First-principles data

compound  case  theory  remark  result
the aqueous cleavage of the Si-O bond of Si(OSiH3)(OH)F-OSiH3 (a cluster model of SiO2) by F⁻ with NH4⁺  3 further explicit waters, etchant at 1 mol/L, its parts already together, an alternative to the lowest path found, associative path  ωB97M-V/C-PCM//B3LYP-D4  this method missed its lab check  activation free energy at 25 °C (largest rise from the reactants or any earlier minimum) 65.0 kJ mol⁻¹
H$_{2}$O$_{2}$-induced oxidation in water of the Cd–S linkage in a Cd(OH)(H$_{2}$O)$_{2}$–SH cluster representing CdS  3 further explicit waters, etchant at 1 mol/L, multistep oxidation  ωB97M-V/C-PCM//B3LYP-D4  this method missed its lab check; probably too high, as this functional overestimates saddles with a long O-O bond; the metal has fewer neighbors than in many solids, so may react far more easily than its film; the metal may hold too few waters; ωB97M-V's barriers on metals are below measured ones  activation free energy at 25 °C (largest rise from the reactants or any earlier minimum) 129.0 kJ mol⁻¹; log10 k (Eyring, per bond, k in s⁻¹, 25 °C, 1 M etchant) -9.8
the aqueous cleavage of the Al-P bond of AlCl2(H2O)-PH2 (a cluster model of AlP) by H3PO4  3 further explicit waters, etchant at 1 mol/L, an alternative to the lowest path found, a path on which the metal first binds the new group  LC-ωPBE-D3(BJ)/SMD//B3LYP-D4  this method missed its lab check; rough, as a constrained structure stands in for a saddle; the metal has fewer neighbors than in many solids, so may react far more easily than its film; the metal may hold too few waters; ωB97M-V's barriers on metals are below measured ones  activation free energy at 25 °C (largest rise from the reactants or any earlier minimum) 49.0 kJ mol⁻¹
aqueous HF/H$_{3}$O⁺ cleavage of the Si-H bond in Si(OH)$_{3}$-H  3 further explicit waters, etchant at 1 mol/L, its parts already together, associative path  ωB97M-V/SMD//B3LYP-D4  this method missed its lab check  activation free energy at 25 °C (largest rise from the reactants or any earlier minimum) 72.9 kJ mol⁻¹; log10 of the pseudo-first-order Eyring rate constant per bond in s⁻¹ at 25 °C and 1 mol/L preassociated etchant 0.0
aqueous ZrF$_{3}$-OZr(OH)$_{3}$ + HF reaction (Zr–O cleavage, ZrO$_{2}$ cluster model)  3 further explicit waters, etchant at 1 mol/L, a path on which the metal first binds the new group  ωB97M-V/SMD//B3LYP-D4  this method missed its lab check; the metal has fewer neighbors than in many solids, so may react far more easily than its film; the metal may hold too few waters; ωB97M-V's barriers on metals are below measured ones; forms with a further bridge, which can be much lower, were left out  activation free energy at 25 °C (largest rise from the reactants or any earlier minimum) 67.5 kJ mol⁻¹; log10 k (Eyring, per bond, k in s⁻¹, 25 °C, 1 M etchant) 1.0
the aqueous cleavage of the Ta-O bond of TaO(OH)2-OTaO(OH)2 (a cluster model of Ta2O5) by HF2⁻  2 further explicit waters, etchant at 1 mol/L, an alternative to the lowest path found, a path on which the metal first binds the new group  LC-ωPBE-D3(BJ)/SMD//B3LYP-D4  this method missed its lab check; the vibrations don't confirm a saddle; the metal has fewer neighbors than in many solids, so may react far more easily than its film; the metal may hold too few waters; ωB97M-V's barriers on metals are below measured ones; forms with a further bridge, which can be much lower, were left out  activation free energy at 25 °C (largest rise from the reactants or any earlier minimum) 67.4 kJ mol⁻¹
Si(SiH$_{3}$)$_{3}$-SiH$_{3}$ + OH⁻ + N(CH$_{3}$)$_{4}$⁺ (aqueous Si–Si cleavage, Si cluster model)  3 further explicit waters, etchant at 1 mol/L, its parts already together, associative path  PBE0-D3(BJ)/SMD//B3LYP-D4  this method missed its lab check  activation free energy at 25 °C (largest rise from the reactants or any earlier minimum) 64.2 kJ mol⁻¹; log10 of the pseudo-first-order Eyring rate constant per bond in s⁻¹ at 25 °C and 1 mol/L preassociated etchant 1.6
anionic OH⁻ cleavage of the Sn-O bond of the Sn(OH)$_{3}$-OSn(OH)$_{2}$CH$_{3}$ cluster (tin-oxo resist model) in water  3 further explicit waters, etchant at 1 mol/L, hydrolysis  ωB97M-V/SMD//B3LYP-D4  this method missed its lab check; the metal has fewer neighbors than in many solids, so may react far more easily than its film; the metal may hold too few waters; ωB97M-V's barriers on metals are below measured ones; forms with a further bridge, which can be much lower, were left out  activation free energy at 25 °C (largest rise from the reactants or any earlier minimum) 35.6 kJ mol⁻¹; log10 k (Eyring, per bond, k in s⁻¹, 25 °C, 1 M etchant) 6.6
F⁻-induced Ge-H bond rupture in the GeH(SiH$_{3}$)$_{2}$-H cluster of SiGe, with NH$_{4}$⁺, in water  3 further explicit waters, etchant at 1 mol/L, its parts already together, direct path with no adduct  r2SCAN-D4/SMD//B3LYP-D4  this method missed its lab check; ωB97M-V's barriers for Ge and SiGe are far above those from measured etch rates  activation free energy at 25 °C (largest rise from the reactants or any earlier minimum) 132.5 kJ mol⁻¹; log10 of the pseudo-first-order Eyring rate constant per bond in s⁻¹ at 25 °C and 1 mol/L preassociated etchant -10.4
aqueous cleavage of the Si-C bond of SiF3-CH2SiH3 (a cluster model of SiC or SiCO) by F⁻ with NH4⁺  3 further explicit waters, etchant at 1 mol/L, its parts already together, an alternative to the lowest path found, associative path  ωB97M-V/SMD//B3LYP-D4  this method missed its lab check; rough, as a constrained structure stands in for a saddle  activation free energy at 25 °C (largest rise from the reactants or any earlier minimum) 137.8 kJ mol⁻¹
rupture of the Si–N linkage of Si(CH$_{3}$)(NH$_{2}$)$_{2}$-NHSiH$_{3}$ (a molecular model of SiCN) on attack by HF together with HCl in water  3 further explicit waters, etchant at 1 mol/L, its parts already together, an alternative to the lowest path found, associative path  r2SCAN-D4/SMD//B3LYP-D4  this method missed its lab check; ωB97M-V's Si-N barriers are far below those from measured etch rates  activation free energy at 25 °C (largest rise from the reactants or any earlier minimum) 43.0 kJ mol⁻¹
cleavage of the Hf–O bond by the oxygen atom of NH$_{2}$OH in a Hf(OH)$_{3}$-OHf(OH)$_{3}$ cluster representing HfO$_{2}$ in water  3 further explicit waters, etchant at 1 mol/L, a path on which the metal first binds the new group  LC-ωPBE-D3(BJ)/SMD//B3LYP-D4  this method missed its lab check; the metal has fewer neighbors than in many solids, so may react far more easily than its film; the metal may hold too few waters; ωB97M-V's barriers on metals are below measured ones; forms with a further bridge, which can be much lower, were left out  activation free energy at 25 °C (largest rise from the reactants or any earlier minimum) 53.0 kJ mol⁻¹; log10 k (Eyring, per bond, k in s⁻¹, 25 °C, 1 M etchant) 3.5
aqueous etching reaction in which HF acts with H$_{3}$PO$_{4}$ to split the Si–N bond of Si(NHSiH$_{3}$)(NH$_{2}$)$_{2}$-NH$_{2}$ (a model cluster for Si3N4)  3 further explicit waters, etchant at 1 mol/L, its parts already together, an alternative to the lowest path found, associative path  PBE0-D3(BJ)/SMD//B3LYP-D4  this method missed its lab check; ωB97M-V's Si-N barriers are far below those from measured etch rates  activation free energy at 25 °C (largest rise from the reactants or any earlier minimum) 68.1 kJ mol⁻¹
aqueous-phase Si–N bond cleavage by H2O in the silicon nitride model cluster SiF$_{3}$-N(SiH$_{3}$)$_{2}$  2 further explicit waters, in pure water, an alternative to the lowest path found, associative path  PBE0-D3(BJ)/SMD//B3LYP-D4  this method missed its lab check; ωB97M-V's Si-N barriers are far below those from measured etch rates  activation free energy at 25 °C (largest rise from the reactants or any earlier minimum) 47.1 kJ mol⁻¹
Si–Si oxidation by HO$_{2}$⁻(aq) in silicon modeled as the SiF$_{3}$-SiH$_{2}$SiH$_{3}$ cluster  3 further explicit waters, etchant at 1 mol/L, an alternative to the lowest path found, multistep oxidation  ωB97M-V/C-PCM//B3LYP-D4  this method missed its lab check; rough, as a constrained structure stands in for a saddle  activation free energy at 25 °C (largest rise from the reactants or any earlier minimum) 44.2 kJ mol⁻¹
the aqueous cleavage of the Si-O bond of SiF-O at a corner of the cube Si8O12, whose other corners bear H (a cluster model of SiO2) by HF  3 further explicit waters, etchant at 1 mol/L, associative path  PBE0-D3(BJ)/SMD//B3LYP-D4  this method missed its lab check  activation free energy at 25 °C (largest rise from the reactants or any earlier minimum) 67.5 kJ mol⁻¹; log10 k (Eyring, per bond, k in s⁻¹, 25 °C, 1 M etchant) 1.0
cleavage of the Si–As bond between SiF$_{3}$ and AsH$_{2}$ by HF$_{2}$⁻ (aq), cluster model of arsenic-doped Si  3 further explicit waters, etchant at 1 mol/L, associative path  r2SCAN-D4/SMD//B3LYP-D4  this method missed its lab check; rough, as its top isn't a saddle  activation free energy at 25 °C (largest rise from the reactants or any earlier minimum) 29.5 kJ mol⁻¹; log10 k (Eyring, per bond, k in s⁻¹, 25 °C, 1 M etchant) 7.6
hydrolytic ring opening of the silicon nitride model cluster SiF$_{2}$NH(SiH$_{2}$NH)$_{2}$ at the Si–N bond of SiF$_{2}$-NH with H$_{3}$PO$_{4}$ assistance in aqueous solution  3 further explicit waters, etchant at 1 mol/L, an alternative to the lowest path found, associative path  LC-ωPBE-D3(BJ)/SMD//B3LYP-D4  this method missed its lab check; the vibrations don't confirm a saddle; ωB97M-V's Si-N barriers are far below those from measured etch rates  activation free energy at 25 °C (largest rise from the reactants or any earlier minimum) 80.2 kJ mol⁻¹
the aqueous cleavage of the Si-N bond of Si(NH2)(OH)2-NHSiH3 (a cluster model of silicon nitride) by H2PO4⁻  3 further explicit waters, etchant at 1 mol/L, an alternative to the lowest path found, associative path  ωB97M-V/C-PCM//B3LYP-D4  this method missed its lab check; ωB97M-V's Si-N barriers are far below those from measured etch rates  activation free energy at 25 °C (largest rise from the reactants or any earlier minimum) 46.2 kJ mol⁻¹
wet-etch step in which aqueous F⁻ breaks the Ga-N bond of the GaN cluster model Ga(NH$_{2}$)$_{2}$(NH$_{3}$)-NHGa(NH$_{2}$)$_{2}$(NH$_{3}$)  3 further explicit waters, etchant at 1 mol/L, a path on which the metal first binds the new group  ωB97M-V/SMD//B3LYP-D4  this method missed its lab check; the metal has fewer neighbors than in many solids, so may react far more easily than its film; the metal may hold too few waters; ωB97M-V's barriers on metals are below measured ones; forms with a further bridge, which can be much lower, were left out  activation free energy at 25 °C (largest rise from the reactants or any earlier minimum) 51.3 kJ mol⁻¹; log10 k (Eyring, per bond, k in s⁻¹, 25 °C, 1 M etchant) 3.8
aqueous Cd(OH)(H$_{2}$O)$_{2}$-SH + H$_{3}$PO$_{4}$ reaction (Cd–S cleavage, CdS cluster model)  3 further explicit waters, etchant at 1 mol/L, an alternative to the lowest path found, a path on which the metal first binds the new group  r2SCAN-D4/SMD//B3LYP-D4  this method missed its lab check; the metal has fewer neighbors than in many solids, so may react far more easily than its film; the metal may hold too few waters; ωB97M-V's barriers on metals are below measured ones  activation free energy at 25 °C (largest rise from the reactants or any earlier minimum) 56.2 kJ mol⁻¹
HF(aq) with H$_{3}$O⁺(aq) cleaving the Si-Si bond of SiH$_{2}$-Si on an edge of a ten-atom silicon cluster capped with H modelling a (100) surface  3 further explicit waters, etchant at 1 mol/L, its parts already together, direct path with no adduct  ωB97M-V/C-PCM//B3LYP-D4  this method missed its lab check  activation free energy at 25 °C (largest rise from the reactants or any earlier minimum) 150.8 kJ mol⁻¹; log10 of the pseudo-first-order Eyring rate constant per bond in s⁻¹ at 25 °C and 1 mol/L preassociated etchant -13.6
oxidation of the Ge–Si bond in GeH$_{2}$(OH)-SiH$_{3}$ (a cluster model of SiGe) by aqueous H$_{2}$O$_{2}$ in the presence of NH$_{3}$  3 further explicit waters, etchant at 1 mol/L, its parts already together, multistep oxidation  ωB97M-V/SMD//B3LYP-D4  this method missed its lab check; ωB97M-V's barriers for Ge and SiGe are far above those from measured etch rates  activation free energy at 25 °C (largest rise from the reactants or any earlier minimum) 70.2 kJ mol⁻¹; log10 of the pseudo-first-order Eyring rate constant per bond in s⁻¹ at 25 °C and 1 mol/L preassociated etchant 0.5
Ga–N bond cleavage in GaCl$_{2}$(H$_{2}$O)-NHGa(OH)$_{2}$(H$_{2}$O) (a cluster model of GaN) by HF$_{2}$⁻ in aqueous solution  3 further explicit waters, etchant at 1 mol/L, a path on which the metal first binds the new group  LC-ωPBE-D3(BJ)/SMD//B3LYP-D4  this method missed its lab check; the metal has fewer neighbors than in many solids, so may react far more easily than its film; the metal may hold too few waters; ωB97M-V's barriers on metals are below measured ones; forms with a further bridge, which can be much lower, were left out  activation free energy at 25 °C (largest rise from the reactants or any earlier minimum) 53.7 kJ mol⁻¹; log10 k (Eyring, per bond, k in s⁻¹, 25 °C, 1 M etchant) 3.4
solution-phase oxidation of the Si-Si linkage of SiH(OSiH$_{3}$)$_{2}$-SiH$_{3}$ (a molecular cluster representing silicon's native oxide) by H$_{2}$O$_{2}$ together with HCl in water  3 further explicit waters, etchant at 1 mol/L, its parts already together, an alternative to the lowest path found, multistep oxidation  PBE0-D3(BJ)/SMD//B3LYP-D4  this method missed its lab check  activation free energy at 25 °C (largest rise from the reactants or any earlier minimum) 107.3 kJ mol⁻¹
aqueous H$_{2}$O$_{2}$/HF oxidation of the corner Si(OH)-Si bond on an H-terminated Si10 cage representing Si(111)  3 further explicit waters, etchant at 1 mol/L, its parts already together, an alternative to the lowest path found, multistep oxidation  PBE0-D3(BJ)/SMD//B3LYP-D4  this method missed its lab check  activation free energy at 25 °C (largest rise from the reactants or any earlier minimum) 98.2 kJ mol⁻¹
Si(OH)$_{3}$–CH$_{3}$ + HF (aqueous Si–C cleavage, low-k organosilicate cluster model)  2 further explicit waters, etchant at 1 mol/L, associative path  ωB97M-V/SMD//B3LYP-D4  this method missed its lab check  activation free energy at 25 °C (largest rise from the reactants or any earlier minimum) 167.6 kJ mol⁻¹; log10 k (Eyring, per bond, k in s⁻¹, 25 °C, 1 M etchant) -16.6; log_10 of the second-order transition-state theory rate constant per bond in M⁻¹ s⁻¹ (25 °C, dilute limit) -16.6
aqueous-phase oxidation of SiH(OH)$_{2}$-H at the Si-H bond by the HO$_{2}$⁻ anion  3 further explicit waters, etchant at 1 mol/L, multistep oxidation  LC-ωPBE-D3(BJ)/SMD//B3LYP-D4  this method missed its lab check  activation free energy at 25 °C (largest rise from the reactants or any earlier minimum) 86.8 kJ mol⁻¹; log10 k (Eyring, per bond, k in s⁻¹, 25 °C, 1 M etchant) -2.4
Ta-N cleavage by aqueous HF$_{2}$⁻ etchant on surface-oxidized Ta nitride (surface cluster model TaO(OH)$_{2}$-NHTaO(OH)$_{2}$)  3 further explicit waters, etchant at 1 mol/L, a path on which the metal first binds the new group  PBE0-D3(BJ)/SMD//B3LYP-D4  this method missed its lab check; the metal has fewer neighbors than in many solids, so may react far more easily than its film; the metal may hold too few waters; ωB97M-V's barriers on metals are below measured ones; forms with a further bridge, which can be much lower, were left out  activation free energy at 25 °C (largest rise from the reactants or any earlier minimum) 43.1 kJ mol⁻¹; log10 k (Eyring, per bond, k in s⁻¹, 25 °C, 1 M etchant) 5.2
Ge-Si bond oxidation in SiGe (modeled as a GeH(SiH$_{3}$)$_{2}$-SiH$_{3}$ cluster) by peracetic acid (PAA) in aqueous solution  3 further explicit waters, etchant at 1 mol/L, an alternative to the lowest path found, multistep oxidation  ωB97M-V/C-PCM//B3LYP-D4  this method missed its lab check; rough, as a constrained structure stands in for a saddle; ωB97M-V's barriers for Ge and SiGe are far above those from measured etch rates  activation free energy at 25 °C (largest rise from the reactants or any earlier minimum) 122.1 kJ mol⁻¹
H$_{2}$O$_{2}$-induced oxidation in water of the Ga–As linkage in a Ga(OH)$_{2}$(H$_{2}$O)–AsH$_{2}$ cluster representing GaAs  3 further explicit waters, etchant at 1 mol/L, an alternative to the lowest path found, one-step oxidation  PBE0-D3(BJ)/SMD//B3LYP-D4  this method missed its lab check; the metal has fewer neighbors than in many solids, so may react far more easily than its film; the metal may hold too few waters; ωB97M-V's barriers on metals are below measured ones  activation free energy at 25 °C (largest rise from the reactants or any earlier minimum) 105.7 kJ mol⁻¹
Si-O bond-breaking step in wet etching of low-k SiCOH (modeled by the Si(CH$_{3}$)$_{2}$(OH)-OSi(OH)$_{3}$ cluster) by aqueous H$_{2}$PO$_{4}$⁻  3 further explicit waters, etchant at 1 mol/L, associative path  ωB97M-V/C-PCM//B3LYP-D4  this method missed its lab check; a lower path may exist  activation free energy at 25 °C (largest rise from the reactants or any earlier minimum) 116.6 kJ mol⁻¹; log10 k (Eyring, per bond, k in s⁻¹, 25 °C, 1 M etchant) -7.6